Relaxed structures from a DFT study of C on O's site next to Ge on Ga's site in Ga2O3 (C2/m)

They can include metastable forms and reference structures, such as a clean host or a free molecule. Learned potentials proposed many of the starting structures, and made any amorphous part.

A periodic cell (CGa67GeO101, charge -1), relaxed in DD-r2SCAN (26.5% exact exchange):
170
Lattice="-3.3153 -4.5262 -11.2031 -1.3831 -12.0698 5.6015 -10.7797 6.0349 -5.6015" pbc="T T T"
Ga -13.409 1.504 -15.147
O -12.935 -4.525 -13.383
O -12.952 -1.512 -13.387
O -12.975 1.491 -13.387
Ga -10.083 -3.007 -12.85
Ga -10.089 0.016 -12.844
O -9.112 -4.522 -12.556
O -9.107 -1.495 -12.555
Ga -13.29 -6.03 -12.227
Ga -13.285 -3.016 -12.238
Ga -13.295 -0.002 -12.229
O -11.412 -3.015 -11.559
O -11.413 -0.019 -11.556
O -11.408 -6.024 -11.529
O -5.348 -4.534 -11.545
O -13.444 -7.525 -10.829
O -7.377 -6.044 -10.846
O -13.447 -4.532 -10.837
O -7.375 -3.013 -10.839
O -13.459 -1.521 -10.837
Ga -11.59 -10.557 -10.155
Ga -11.571 -7.548 -10.162
Ga -5.505 -6.043 -10.172
Ga -11.566 -4.51 -10.166
Ga -5.516 -3.029 -10.163
Ga -11.578 -1.497 -10.163
Ga -11.574 1.527 -10.17
O -9.679 -7.543 -9.847
O -3.612 -6.042 -9.832
O -9.674 -4.524 -9.845
O -9.68 -1.511 -9.835
O -9.667 1.502 -9.835
Ga -8.699 -9.053 -9.562
Ga -8.697 -6.035 -9.556
Ga -8.694 -0.005 -9.55
Ga -8.696 -3.017 -9.55
O -11.942 -12.057 -8.999
O -11.912 -9.041 -9.009
O -5.839 -7.559 -9.023
O -11.84 -6.028 -8.956
O -5.862 -4.543 -9.012
O -11.902 -3.015 -9.016
O -5.828 -1.511 -9.009
O -11.906 0.007 -9.01
O -11.888 3.039 -9.033
O -8.247 -12.066 -7.798
O -8.247 -9.046 -7.799
O -8.219 -6.034 -7.802
O -8.241 -3.023 -7.789
O -8.236 -0.003 -7.789
Ga -5.391 -10.576 -7.266
Ga -5.388 -7.563 -7.259
Ga -5.401 -4.548 -7.255
Ga -11.461 3.028 -7.272
Ga -11.48 -9.039 -7.242
Ge -11.511 -6.03 -7.193
Ga -11.475 -3.016 -7.248
Ga -5.354 -1.508 -7.243
Ga -11.455 0.002 -7.248
O -4.402 -12.08 -6.976
O -10.476 -10.545 -6.973
O -4.4 -9.07 -6.976
O -10.468 -7.495 -7.041
O -4.415 -6.055 -6.963
O -10.468 -4.565 -7.041
O -4.43 -3.048 -6.965
O -10.467 -1.514 -6.974
O -10.473 1.516 -6.965
O -10.474 4.528 -6.931
Ga -8.59 -13.574 -6.644
Ga -8.586 -10.559 -6.649
Ga -8.567 -7.537 -6.648
Ga -8.568 -4.533 -6.642
Ga -2.525 -3.022 -6.621
Ga -8.575 -1.509 -6.639
Ga -8.576 1.505 -6.632
O -6.717 -13.583 -5.977
O -6.72 -10.563 -5.974
O -12.8 -9.149 -5.987
O -6.718 -7.546 -5.97
O -6.721 -4.536 -5.956
O -6.704 -1.505 -5.959
O -6.702 1.503 -5.953
C -12.817 -6.033 -5.95
O -8.757 -9.054 -5.256
O -8.762 -6.036 -5.263
O -8.753 -3.014 -5.254
O -8.752 -12.072 -5.244
O -2.687 -4.57 -5.232
O -2.746 -1.646 -5.229
O -8.747 0.004 -5.243
O -8.751 3.017 -5.231
Ga -6.887 -12.075 -4.57
Ga -6.896 -9.051 -4.567
Ga -12.966 -7.475 -4.607
Ga -6.894 -6.031 -4.564
Ga -6.892 -3.014 -4.56
Ga -6.873 0.005 -4.562
Ga -6.892 3.026 -4.552
O -5.012 -15.113 -4.273
O -4.998 -12.069 -4.278
O -5.011 -9.029 -4.289
O -11.022 -7.563 -4.179
O -5.007 -6.032 -4.239
O -11.019 -4.501 -4.181
O -5.027 -3.034 -4.208
O -11.048 -1.498 -4.234
O -4.994 0.001 -4.217
O -11.06 1.508 -4.236
Ga -4.041 -13.598 -3.991
Ga -4.041 -10.543 -3.991
Ga -4.018 -7.537 -3.953
Ga -4.014 -4.526 -3.955
Ga -10.062 -9.064 -3.93
Ga -10.082 -6.033 -3.943
Ga -10.059 -3.001 -3.929
Ga -4.018 -1.524 -3.949
Ga -10.069 0.006 -3.945
Ga -10.084 3.019 -3.948
O -7.214 -10.564 -3.412
O -7.251 -7.537 -3.422
O -7.261 -4.526 -3.413
O -7.244 -1.502 -3.406
O -7.235 1.512 -3.404
O -3.623 -13.646 -2.245
O -3.621 -10.49 -2.248
O -9.6 -9.063 -2.168
O -3.578 -7.525 -2.196
O -9.608 -6.032 -2.174
O -3.562 -4.524 -2.192
O -9.597 -2.998 -2.165
O -3.586 -1.517 -2.18
O -3.586 1.516 -2.18
Ga -6.801 -7.527 -1.656
Ga -6.79 -4.518 -1.656
Ga -6.745 -10.563 -1.642
Ga -6.781 -1.502 -1.645
O -5.751 -12.068 -1.363
O -5.818 -9.022 -1.374
O -5.807 -6.023 -1.371
O -5.805 -3.015 -1.359
O -11.855 -4.521 -1.341
Ga -3.816 -12.067 -1.111
Ga -3.912 -9.044 -1.025
Ga -9.97 -7.541 -1.035
Ga -3.901 -6.032 -1.04
Ga -9.967 -4.523 -1.037
Ga -3.9 -3.02 -1.039
Ga -3.892 -0.003 -1.049
O -2.019 -8.951 -0.394
O -2.01 -6.013 -0.367
O -2.012 -3.017 -0.372
O -8.11 -7.531 -0.345
O -8.103 -4.518 -0.349
O -4.131 -10.421 0.367
O -4.069 -7.498 0.356
O -10.142 -6.024 0.374
O -4.06 -4.52 0.352
Ga -2.185 -10.626 0.991
Ga -2.173 -7.559 1.018
Ga -2.175 -4.535 1.019
O -6.406 -9.031 1.394
O -6.379 -6.028 1.367
Ga -5.4 -10.544 1.65
Ga -5.39 -7.54 1.64
O -2.496 -9.07 2.159
O -2.518 -6.043 2.175
O -2.617 -12.067 2.281
Ga -2.076 -9.067 3.922
Ga -2.071 -12.068 3.983

A periodic cell (CGa67GeO101, net moment 1 μB), relaxed in r2SCAN:
170
Lattice="-3.3555 -4.5596 -11.2827 -1.3864 -12.1589 5.6413 -10.8701 6.0794 -5.6413" pbc="T T T"
Ga -13.537 1.512 -15.268
O -13.055 -4.562 -13.493
O -13.061 -1.524 -13.493
O -13.082 1.503 -13.494
Ga -10.224 -0.036 -12.96
Ga -10.19 -3.051 -12.946
O -9.192 -4.563 -12.655
O -9.204 -1.527 -12.657
Ga -13.404 -6.08 -12.332
Ga -13.418 -3.044 -12.335
Ga -13.432 -0.01 -12.332
O -11.52 -6.084 -11.64
O -5.396 -4.56 -11.641
O -11.526 -3.043 -11.643
O -11.535 -0.013 -11.643
O -13.565 -7.615 -10.909
O -7.451 -6.082 -10.924
O -13.585 -4.554 -10.938
O -7.453 -3.041 -10.919
O -13.586 -1.518 -10.929
Ga -11.688 -10.663 -10.249
Ga -11.693 -7.577 -10.215
Ga -5.562 -6.081 -10.239
Ga -11.695 -4.551 -10.234
Ga -5.559 -3.039 -10.236
Ga -11.694 -1.524 -10.238
Ga -11.691 1.501 -10.239
O -3.649 -6.089 -9.925
O -9.782 -4.563 -9.903
O -9.783 -1.523 -9.906
O -9.78 1.513 -9.931
O -9.785 -7.605 -9.842
Ga -8.764 -9.129 -9.606
Ga -8.774 -6.072 -9.6
Ga -8.788 -3.042 -9.61
Ga -8.787 -0.005 -9.622
O -12.057 -12.174 -9.09
O -5.905 -7.605 -9.089
O -12.087 -6.048 -9.09
O -5.897 -4.558 -9.085
O -12.056 -3.029 -9.08
O -5.908 -1.52 -9.078
O -12.049 -0.001 -9.079
O -12.013 3.048 -9.112
O -12.069 -9.163 -9.013
O -8.204 -9.183 -7.864
O -8.209 -6.031 -7.859
O -8.318 0.004 -7.85
O -8.339 -12.162 -7.838
O -8.307 -3.029 -7.841
Ga -5.443 -13.679 -7.302
Ga -5.437 -10.646 -7.308
Ge -11.538 -9.124 -7.298
Ga -5.459 -7.606 -7.31
Ga -11.569 -6.067 -7.3
Ga -5.463 -4.564 -7.306
Ga -11.578 -3.02 -7.306
Ga -5.448 -1.521 -7.303
Ga -11.575 0.008 -7.306
Ga -11.575 3.045 -7.323
O -10.626 -10.648 -7.053
O -4.441 -12.166 -7.017
O -4.455 -9.119 -7.025
C -10.535 -7.62 -6.991
O -4.468 -6.085 -7.018
O -10.579 -4.521 -7.027
O -4.462 -3.045 -7.019
O -10.58 -1.504 -7.019
O -10.581 1.528 -7.034
O -10.579 4.562 -7.034
Ga -8.676 -13.683 -6.679
Ga -8.637 -10.643 -6.674
Ga -8.622 -7.603 -6.728
Ga -8.671 -4.555 -6.679
Ga -2.562 -3.052 -6.704
Ga -8.67 -1.516 -6.685
Ga -8.67 1.52 -6.694
O -12.888 -9.185 -6.077
O -6.78 -13.684 -5.999
O -6.751 -10.672 -5.988
O -6.791 -7.607 -5.999
O -12.94 -6.043 -5.982
O -6.768 -4.536 -5.98
O -6.778 -1.509 -5.996
O -6.777 1.52 -6
O -8.84 -12.166 -5.287
O -2.706 -4.556 -5.286
O -8.831 -3.024 -5.275
O -2.686 -1.545 -5.284
O -8.834 0.005 -5.287
O -8.837 3.036 -5.293
O -8.795 -9.208 -5.247
O -8.798 -6.014 -5.247
Ga -6.934 -12.164 -4.593
Ga -6.942 -9.134 -4.577
Ga -13.072 -7.564 -4.591
Ga -6.95 -6.064 -4.577
Ga -6.943 -3.037 -4.589
Ga -6.942 -0.005 -4.596
Ga -6.949 3.026 -4.604
O -5.034 -15.2 -4.269
O -5.023 -12.166 -4.263
O -5.034 -9.12 -4.267
O -11.151 -7.6 -4.305
O -5.038 -6.078 -4.265
O -11.171 -4.559 -4.259
O -5.03 -3.031 -4.261
O -11.161 -1.526 -4.266
O -5.029 -0.001 -4.263
O -11.16 1.514 -4.277
Ga -4.04 -13.684 -3.972
Ga -4.038 -10.641 -3.98
Ga -10.161 -9.13 -3.992
Ga -4.046 -7.599 -3.978
Ga -10.159 -6.071 -3.989
Ga -4.047 -4.556 -3.981
Ga -10.168 -3.045 -3.974
Ga -4.03 -1.518 -3.981
Ga -10.169 -0.006 -3.983
Ga -10.171 3.034 -3.985
O -7.272 -10.658 -3.42
O -7.296 -7.601 -3.434
O -7.28 -4.543 -3.408
O -7.294 -1.517 -3.432
O -7.299 1.513 -3.437
O -3.577 -13.687 -2.199
O -3.586 -10.632 -2.204
O -9.71 -9.119 -2.215
O -3.583 -7.595 -2.204
O -9.705 -6.078 -2.205
O -3.577 -4.557 -2.208
O -9.696 -3.047 -2.198
O -3.57 -1.519 -2.205
O -3.582 1.521 -2.199
Ga -6.816 -10.647 -1.651
Ga -6.828 -7.599 -1.664
Ga -6.829 -1.522 -1.66
Ga -6.829 -4.555 -1.635
O -5.83 -12.17 -1.36
O -5.84 -9.117 -1.368
O -5.842 -6.079 -1.36
O -11.964 -4.558 -1.369
O -5.839 -3.036 -1.34
Ga -10.058 -7.602 -1.057
Ga -3.923 -12.155 -1.05
Ga -3.932 -9.115 -1.042
Ga -3.928 -6.077 -1.046
Ga -10.056 -4.562 -1.04
Ga -3.924 -3.038 -1.046
Ga -3.928 -0.001 -1.043
O -2.045 -9.105 -0.358
O -8.168 -7.601 -0.363
O -2.04 -6.076 -0.363
O -2.036 -3.04 -0.372
O -8.162 -4.559 -0.314
O -4.107 -10.623 0.364
O -4.099 -7.591 0.364
O -10.221 -6.081 0.36
O -4.093 -4.559 0.355
Ga -2.212 -10.63 1.046
Ga -2.202 -7.602 1.045
Ga -2.2 -4.565 1.042
O -6.43 -9.115 1.381
O -6.433 -6.075 1.392
Ga -5.434 -10.633 1.67
Ga -5.434 -7.597 1.667
O -2.564 -12.15 2.216
O -2.562 -9.116 2.209
O -2.538 -6.088 2.199
Ga -2.089 -12.153 3.985
